DFT results

We ran DFT (LDA) on Mg substituting for Sn (Mg(Sn)) in chalcopyrite cadmium tin phosphide in I-42d, No. 122 (substitution level 1/8) and found that its computed max. energy gap near EF is 0.358 eV and its computed energy of the lowest unoccupied state relative to the highest occupied state is 0.000 eV. When undoped CdSnP2 (I-42d) is measured, the band gap is 1.14 eV.
When Fe substituting for Zn (next to 1 Se and 3 Te) in MgZn3Se2Te2 in P3m1 (1 in 12) is calculated with DFT-HSE06 (remark: doubtful), the computed max. energy gap near EF is 1.599 eV.
We ran DD-r²SCANH on Zr3GeO8 in I-42m and found that its computed max. energy gap near EF is 6.527 eV and its computed energy of the lowest unoccupied state relative to the highest occupied state is 6.527 eV.
We ran GW (G₀W₀@r²SCAN) on Ge substituting for Be (Ge(Be)) in orthorhombic beryllium silicon nitride (substitution level 1/8) (remark: doubtful) and found that its computed max. energy gap near EF is 2.775 eV.